Computed values

Compound  Symmetry  Functional  Remark  Valence band complexity factor Nv*K* from HSE06  mh* in the lightest direction (HSE06) [m_e]  HSE06-calculated hole mass mh along the highest-mass direction [m_e]  Minimum same-k energy spacing between the topmost valence band and the next near the valence band maximum in HSE06 [eV]  Assured hole Fermi surface complexity factor (HSE06)  Assured m*_DOS,h (HSE06) [m_e]
Cu2ZnSiTe2Se2  C2  HSE06  -  1.0  0.37  0.84  0.06  1.0  0.51
PbErCuSe3  Pnma, orthorhombic  HSE06  without spin-orbit coupling  2.9  0.59  1.69  0.00  2.9  2.00
B3 BeTe  -  HSE06  -  2.2  0.39  0.39  0.00  2.2  0.64
rock-salt BaTe  -  HSE06  -  2.1  0.53  0.53  0.00  2.1  0.86
cubic AlSb  -  HSE06  -  2.0  0.38  0.38  0.00  2.0  0.61
MgCdSn2As4  I-4, tetragonal  HSE06  -  1.0  0.38  0.50  0.05  1.0  0.45
chalcopyrite CdSnP2  I-42d, tetragonal  HSE06  -  1.0  0.35  0.51  0.06  1.0  0.44
luzonite-type In3GaAs4  P-43m, cubic  HSE06  -  1.8  0.47  0.47  0.00  1.8  0.69
Ag2HgSiTe3Se  Cm, monoclinic  HSE06  -  1.3  0.15  1.07  0.20  1.3  0.35
BeGa2S4  I-4, tetragonal  HSE06  -  1.8  0.82  1.11  0.04  1.8  1.34
BaMg2P2  P-3m1, trigonal  HSE06  -  1.7  0.65  0.93  0.02  1.7  1.04
BaIn2Sb4  Pnma, orthorhombic  HSE06  -  0.9  0.28  0.43  0.17  0.9  0.29
zinc-blende BP  F-43m  HSE06  -  3.1  0.43  0.43  0.00  3.1  0.91
Cu2InBSe4  I-4, tetragonal  HSE06  -  0.8  0.76  0.91  0.05  0.8  0.73
Ag2SnTe2Se  Cmc21, orthorhombic  HSE06  -  1.0  0.37  3.90  0.08  1.0  0.68
Ga5P3Te3  Pmm2, orthorhombic  HSE06  -  2.5  0.17  44.02  1.14  2.5  0.74
Ga4SnSb2Te  I-42m, tetragonal  HSE06  -  1.9  0.31  0.31  0.00  1.9  0.47
NaCl-type BaS  -  HSE06  -  2.6  0.95  0.95  0.00  2.5  1.73
MgBeS2  I-42d, tetragonal  HSE06  -  1.2  1.00  1.18  0.04  1.2  1.27
Cu2CdGeTe2S2  C2, monoclinic  HSE06  -  1.0  0.26  1.19  0.07  1.0  0.47
ZnGaPS  Pmm2, orthorhombic  HSE06  -  4.0  0.16  8.71  0.37  4.0  0.96
FeSi-type RuSi  -  HSE06  -  3.0  1.21  1.21  0.35  3.0  2.49
SrCaSn  Pnma, orthorhombic  HSE06  -  2.3  0.19  1.57  0.26  2.3  0.81
Cd2GeSiP4  I-4, tetragonal  HSE06  -  1.0  0.30  0.53  0.16  1.0  0.43